First-principles data

At the HSE06 level, O$_{2}$Si (P6$_{3}$22) (uniaxial strain ε = -1.6% along [0001]) (remark: doubtful) shows a hole eff. mass (directional harmonic avg.) of 1.560 m₀.
According to vdW-DF2, chalcopyrite As$_{2}$CdSi (-0.75% isotropic strain within the (100) plane) has a hole eff. mass (directional harmonic avg.) of 0.090 m₀.